| Formula | Space group | Case | experimental value | Method | Remark | Electron band mass [m0] |
|---|---|---|---|---|---|---|
| Pb$_{2}$HfSnO$_{6}$ | I4mm, No. 107 | - | - | mBJ | - | 0.37 |
| SnSi$_{5}$Ge$_{6}$ | Pm, No. 6 | -0.8% uniaxial strain along [100] | - | GLLB-SC | - | 0.27 |
| Ga2AlAs3 | Cm | - | - | PBEsol | - | 0.05 |
| HFeO2 | P-1 | at 6 GPa | - | PBEsol | doubtful | 4.68 |
| zincblende ZnTe | - | +2.4% biaxial strain in the (001) plane | unstrained ZnTe (cubic, F-43m): electron mass 0.122 m_e | PBE | - | 0.07 |
| ordered PbS$_{0.5}$Se$_{0.25}$Te$_{0.25}$ | Pm, No. 6 | - | - | LDA (VWN) | doubtful: the gap is so narrow that the bands may be inverted | 0.23 |
| SnC | P6$_{3}$mc, No. 186 | +4.5% shear strain between [1-100] and [11-20] | - | PBEsol | - | 0.08 |
| LiInF$_{4}$ | R$\bar{3}$m, No. 166 | - | - | PBE | - | 0.58 |
| ordered Ba$_{0.5}$Sr$_{0.5}$HfO$_{3}$ | P4/mmm, No. 123 | - | - | r2SCAN | - | 0.49 |
| CaHgOS | P63mc | - | - | LDA | - | 0.15 |
| TiRuO$_{3}$ | R3c, No. 161 | - | - | rSCAN | - | 1.46 |
| orthorhombic SiSe$_{2}$ | - | - | - | rev-vdW-DF2 | - | 0.58 |
| KBaTiBiO$_{6}$ | F$\bar{4}$3m, No. 216 | at 12 GPa | - | PBEsol+D3(BJ)-ATM | - | 0.36 |
| B$_{2}$NP | P$\bar{6}$m2, No. 187 | - | - | optB88-vdW | - | 0.29 |
| ordered Ba$_{0.5}$Ca$_{0.5}$Cu$_{2}$O$_{2}$ | I$\bar{4}$m2, No. 119 | - | - | PBEsol | - | 0.37 |
| KBiHf$_{2}$O$_{6}$ | Pmm2, No. 25 | - | - | SCAN | - | 1.25 |
| Al$_{3}$P$_{2}$As | P3m1, No. 156 | - | - | LDA | - | 0.32 |
| cubic BaTiO3 | Pm-3m | - | BaTiO3 (P4mm): electron mass 6.5 m_e | revPBE | - | 0.58 |
| MgGeN$_{2}$ | P2$_{1}$/c, No. 14 | +1% biaxial strain in the (010) plane | - | PBEsol | - | 0.24 |
| ordered Mg$_{0.5}$Zn$_{0.5}$SnO$_{3}$ | R3, No. 146 | +1.5% biaxial strain in the (0001) plane, other dimensions held | - | r2SCAN+D3(BJ) | - | 0.25 |
| Cd$_{4}$HfSnO$_{8}$ | P2/m, No. 10 | at 2.5 GPa | - | PBEsol | - | 0.18 |
| ZrO$_{2}$ | Pbcn, No. 60 | - | - | optB88-vdW | - | 1.65 |
| ordered Mg$_{0.4}$Cd$_{0.4}$Hg$_{0.2}$Te | R3m, No. 160 | - | - | PBEsol | - | 0.06 |
| Mn4Se3Te | Pmm2 | - | - | optB88-vdW+U | doubtful | 0.76 |
| ilmenite-type ZnSnO$_{3}$ | R$\bar{3}$, No. 148 | - | - | LDA | - | 0.17 |
| ordered Sn$_{0.75}$Si$_{0.25}$O$_{2}$ | Immm, No. 71 | - | - | PBEsol | - | 0.22 |
| matlockite-type BaFCl | P4/nmm | at 2 GPa | - | LDA | - | 0.50 |
| NaBr | Pm$\bar{3}$m, No. 221 | on the lattice of NaCl | - | LDA | - | 0.26 |
| K2SrH2Br2 | P4/mmm | on the lattice of K2CaH2Br2 | - | r2SCAN+D3(BJ) | - | 0.73 |
| Pb2BiTaO6 | Amm2 | - | - | r2SCAN | - | 0.56 |
| AlGe2TaO6 | P4/mmm | - | - | PBEsol | - | 0.24 |
| ordered Zr$_{0.5}$Ti$_{0.5}$SnS$_{4}$ | - | free-standing 2D crystal, +3% biaxial strain in its plane | - | PBE | - | 1.38 |